spinel tin nitride (Fd3̄m) was studied in G0W0@r2SCAN, where its energy difference between the lowest direct and fundamental quasiparticle gaps (G₀W₀, r²SCAN starting point) equals 0.00 eV.